First-principles data

the gas-phase insertion MoOF4 + SiCl2 → MoO(SiCl2F)F3; ωB97X-D3(BJ); Hirshfeld charge on the Mo in the product: 0.93 e; Hirshfeld charge on the Si in the product: 0.29 e
gaseous Ta(NtBu)(NEt2), name: (tert-butylimido)(diethylamido)tantalum; ωB97X-D3(BJ); Hirshfeld charge on the Ta atom: 0.27 e; Hirshfeld charge on the tert-butylimido ligand: -0.26 e; Hirshfeld charge on the diethylamido ligand: -0.02 e
Si3N4(0001) (β phase, NH2: 6.0 nm⁻², NH: 6.0 nm⁻²), N atom (in BCl2H5HfN3; bonded to 2 H and Hf) of the adsorbed product of the step Hf-N-H* + BCl3 → Hf-N-BCl2* + HCl (earlier: HfCl4 binds at N-H and loses Cl as HCl, then NH3 replaces the grafted group's Cl with NH2, releasing HCl (three times)), 0.67 nm⁻² coverage; r²SCAN ΔSCF on r²SCAN+rVV10 geometries (remark: not checked against measurements; the product may have lower forms); core-level N 1s binding-energy shift (relative to N bonded to 3 H in gaseous NH3): -4.70 eV; initial-state part of the N 1s shift (relative to N bonded to 3 H in gaseous NH3): -2.06 eV; final-state (screening) part of the N 1s shift (relative to N bonded to 3 H in gaseous NH3): -2.64 eV
Si(111), with one OH on each top Si atom, reaction O-H* + SiMe3(NMe2) → O-SiMe3* + HNMe2 (first ligand exchange), 1.15 nm² cell; r²SCAN+rVV10 (remark: not checked against measurements); adsorption energy before reaction (negative if bound): -0.75 eV; reaction energy (from the separated reactants to the separated products): -0.86 eV; reaction energy (from the separated reactants to the adsorbed products, before desorption): -1.27 eV; desorption energy of the gaseous product: 0.41 eV
alpha-quartz SiO2, sulfur–hydrogen defect pair (S(O)–H(i)), charge +1, C1 symmetry, atom: the defect's H, with 1 S as neighbours; r²SCAN; single-atom (Einstein) wavenumber (stiffest axis, with all other atoms held): 2388 cm-1; single-atom (Einstein) wavenumber (middle axis, with all other atoms held): 847 cm-1; single-atom (Einstein) wavenumber (softest axis, with all other atoms held): 712 cm-1
aqueous [TiF(H2O)5]³⁺, octahedral, singlet; ωB97M-V/SMD//B3LYP-D4 with no outer waters; HOMO energy: -13.833 eV; LUMO energy (may be a diffuse state): -2.535 eV; continuum solvation energy: -2046.1 kJ/mol; dipole moment (about the center of mass): 10.88 D
adlayer of iPr-dad on Co(0001), 1.33 nm² cell, iPr-dad: 1,4-diisopropyl-1,4-diazabutadiene; rev-vdW-DF2 (remark: a forced packing, past saturation); work function (3.0 per nm²): 3.05 eV; mean Bader charge per adsorbate (3.0 per nm²): -0.82 e
single cobalt adatom at an A-type step, with its square microfacet, on Cu(111); transition-state theory on PBEsol with r²SCAN+rVV10's prefactor (remark: the same calculation in r2SCAN+rVV10 missed its lab check on barriers; only a scale, as the barrier is under 3 kT); rate per path of hopping on the terrace (25 °C): 2.3e+11 s⁻¹; rate per path of hopping on the terrace (100 °C): 3.4e+11 s⁻¹; rate per path of hopping on the terrace (250 °C): 5.3e+11 s⁻¹; rate per path of hopping on the terrace (400 °C): 6.8e+11 s⁻¹
tetragonal tungsten silicide (WSi2) in No. 139, unsupported 1.82-nm-thick nanosheet with (110) faces, made, 8 monolayers; RPBE on rescaled r²SCAN geometries (remark: not checked against measurements); excess energy over the bulk crystal (0 K): 0.201 eV/atom; excess energy per nominal surface area (0 K): 2.14 J/m²
gas-phase reaction Ga(tBu)Cl2 → GaHCl2 + Me2C=CH2; r²SCAN-D4//PBE0-D3(BJ) (remark: the same calculation in ωB97M-V missed its lab check); activation enthalpy at 298 K (one step): 184.5 kJ/mol
gaseous MoCl2(NCMe)2⁻, quartet, anion of: bis(acetonitrile)dichloromolybdenum; ωB97X-D3(BJ) (remark: a ground state's spin is unsure; the ion is at best metastable); Hirshfeld charge on the Mo atom: 0.13 e; Hirshfeld charge on each Cl atom: -0.49 e; Hirshfeld charge on each acetonitrile ligand: -0.07 e; Hirshfeld spin population on the Mo atom: 2.65; Hirshfeld spin population on each Cl atom: 0.11; Hirshfeld spin population on each acetonitrile ligand: 0.06
Si vacancy near the interface of SiO2 on 4H-SiC(11-20), site coordinated to 4 C in the 4H-SiC layer, at a distance of 2.2 Å from interface 2; HSE06 (remark: one site in one model; one charge is only metastable; the defect moves or rebonds away from this site; includes a wider rearrangement of the stack; this method missed its lab check); transition level above valence band of 4H-SiC (-1/-2): 3.20 eV; transition level below conduction band of 4H-SiC (-1/-2): -0.06 eV; transition level above valence band of amorphous SiO2 (-1/-2): 5.31 eV; transition level below conduction band of amorphous SiO2 (-1/-2): 2.16 eV
a 4-atom Cu cluster on hydroxylated monoclinic HfO2(-111), with 2.3 terminal OH and 2.3 bridging OH per nm², unreacted with the surface; PBEsol (remark: the same calculation in r2SCAN+rVV10 missed its lab check); energy of the heaped or upright form less the flat-lying form: 0.80 eV
amorphous InGaZnO4 of low density (4.75 g/cm³), In atom (bonded to 5 O at 2.02 to 2.38 Å), defect-free, quenched sample 3; r²SCAN (remark: such values missed their lab check, which had only other elements; a learned potential made the glass); quadrupole coupling C_Q of ¹¹⁵In: -366 MHz; field-gradient asymmetry η: 0.26
zinc-blende AlAs in F-43m, Mg on Al's site, charge -1, no free-carrier scattering, 1e20 defects/cm³; HSE06 (partly with r²SCAN force constants) + T-matrix and Boltzmann transport (remark: the same calculation in r2SCAN missed its lab check on dopants that give free carriers; the defect's scattering is probably a little low); reduction of the lattice thermal conductivity at 300 K: 45 %; added thermal resistivity at 300 K: 8.3 m K/kW
reaction Ti(NH3)CpCl3* → TiCpCl3* + NH3* on N/Ti-terminated TiN(100); r²SCAN+rVV10//rev-vdW-DF2 (remark: this method puts whole depositions too far uphill); reaction energy (each species adsorbed separately): 0.10 eV
Sb_Si in NbSi2(10-12) (Si termination, depth 1.9 Å); rev-vdW-DF2; height of Sb above the clean surface's top atoms: -1.76 Å; displacement of Sb from the lattice site: 0.15 Å; distance from Sb to the nearest Nb: 2.66 Å; distance from Sb to the nearest Si: 2.68 Å; Bader charge of Sb: -0.37 e; largest displacement of a host atom: 0.47 Å
gas-phase reaction HfCp2(NEtMe)2 → HfCp2(NEtMe) + NEtMe; a collision-limit estimate on ωB97M(2)//PBE0-D3(BJ) (remark: not checked against measurements); log10 of an upper bound on the high-pressure rate constant in s⁻¹ (200 °C): -14.3; log10 of an upper bound on the high-pressure rate constant in s⁻¹ (300 °C): -8.1; log10 of an upper bound on the high-pressure rate constant in s⁻¹ (400 °C): -3.8
Se–Nb pair (neutral atoms, isolated), pair potential normalized to the Coulomb repulsion of the bare nuclei, lowest electronic state obtained; scalar-relativistic r²SCAN (remark: not checked against measurements); screening function (0.7 Å apart): 0.0230; screening function (0.8 Å apart): 0.0162; screening function (0.9 Å apart): 0.0116; screening function (1 Å apart): 0.00841; screening function (1.1 Å apart): 0.00605; screening function (1.2 Å apart): 0.00432
amorphous TiO2 film surface with an areal OH density of 4.1/nm², reaction O-H* + Ru(EtCp)2 → O-Ru(EtCp)* + EtCpH (Ru(EtCp)2 = bis(ethylcyclopentadienyl)ruthenium) at a full inhibitor layer of butanethiol (bound by BuSH + OH* → C4H9S* + H2O; 2.7 per nm²), 1.46 nm² periodic slab model; HSE06-D3(BJ)//r²SCAN+rVV10 (remark: not checked against measurements; an unconfirmed saddle; one patch of a glass that a learned potential made); transition-state energy (relative to the separated reactants): 1.75 eV; activation barrier (from the adsorbed state): 2.68 eV; shift of the transition-state energy by the inhibitor (inhibited less uninhibited surface, each at its best site): 1.41 eV
gas-phase dissociative ionization e⁻ + SnMe(OH) → SnMe + OH⁺ + 2 e⁻; B2GP-PLYP-D3(BJ)//ωB97X-D3(BJ) (remark: not checked against measurements); thermochemical threshold energy at 0 K: 16.86 eV
CuAu-ordered GaAlAs2 in P-4m2, B on Ga's site, an ordered alloy; DD-RSH-CAM; distance from the B atom to its nearest neighbour, As (charge 0): 2.16 Å; displacement of the B atom from the lattice site (charge 0): 0.01 Å
CH3CO* dissociation to CH3C* + O* on the CoSi2(110) surface exposing both Co and Si; harmonic transition-state theory on optB88-vdW//rev-vdW-DF2 (remark: the same calculation in rev-vdW-DF2 missed its lab check on barriers); log10 of the forward rate constant in s⁻¹ (200 °C): 7.0; log10 of the forward rate constant in s⁻¹ (300 °C): 7.9; log10 of the forward rate constant in s⁻¹ (400 °C): 8.6; log10 of the backward rate constant in s⁻¹ (300 °C, per site at unit coverages): -2.5
gas-phase reaction Zr(NMe2)4(NH3) → Zr(NMe2)4 + NH3; ωB97M(2)//PBE0-D3(BJ) (remark: not checked against measurements); bond dissociation enthalpy at 298 K: 41.9 kJ/mol